Calculated properties

IrFePb2O8 in Cmmm, orthorhombic, 193Ir Mössbauer spectrum by r2SCAN -> Ir isomer shift δ (vs. Ir metal) -0.11 mm/s
Sn6Ir4Zr in I-42m, tetragonal, 193Ir Mössbauer spectrum by r2SCAN -> Ir isomer shift δ (vs. Ir metal) -0.67 mm/s
Zn2Ir4FeHf in P4/mmm, tetragonal, 193Ir Mössbauer spectrum by r2SCAN -> Ir isomer shift δ (vs. Ir metal) -0.37 mm/s
IrNiTiMg in F-43m, cubic, 193Ir Mössbauer spectrum by r2SCAN -> Ir isomer shift δ (vs. Ir metal) 1.69 mm/s, Ir Mössbauer ΔE_Q 0.00 mm/s
pyrochlore neodymium iridate, 193Ir Mössbauer spectrum by r2SCAN -> Ir isomer shift δ (vs. Ir metal) -1.25 mm/s
BaIrH5 in Pna21, 193Ir Mössbauer spectrum by r2SCAN -> Ir isomer shift δ (vs. Ir metal) 0.14 mm/s
PtIrHfSc in F-43m, cubic, 193Ir Mössbauer spectrum by r2SCAN -> Ir isomer shift δ (vs. Ir metal) 1.78 mm/s, Ir Mössbauer ΔE_Q 0.00 mm/s
GeIrSe in P21/c, 193Ir Mössbauer spectrum by r2SCAN -> Ir isomer shift δ (vs. Ir metal) -0.58 mm/s
IrTeI in P2_1/m, monoclinic, 193Ir Mössbauer spectrum by r2SCAN+rVV10 -> Ir isomer shift δ (vs. Ir metal) -0.77 mm/s
GeIrTe in P2_1/c, monoclinic, 193Ir Mössbauer spectrum by r2SCAN -> Ir isomer shift δ (vs. Ir metal) -0.53 mm/s
IrNa2TeO6 in R3, rhombohedral, 193Ir Mössbauer spectrum by r2SCAN -> Ir isomer shift δ (vs. Ir metal) -0.98 mm/s
Ir3NiB3 in R-3, rhombohedral, 193Ir Mössbauer spectrum by r2SCAN -> Ir isomer shift δ (vs. Ir metal) -0.28 mm/s
IrY7Se5 in Cmc2_1, orthorhombic, 193Ir Mössbauer spectrum by r2SCAN+rVV10 -> Ir isomer shift δ (vs. Ir metal) 2.25 mm/s
PtIrBa6 in R-3, rhombohedral, 193Ir Mössbauer spectrum by r2SCAN -> Ir isomer shift δ (vs. Ir metal) 3.02 mm/s
PtIrNi in P4/nmm, tetragonal, 193Ir Mössbauer spectrum by r2SCAN -> Ir isomer shift δ (vs. Ir metal) 0.30 mm/s
SnIrLa in Pnma, orthorhombic, 193Ir Mössbauer spectrum by r2SCAN -> Ir isomer shift δ (vs. Ir metal) 0.51 mm/s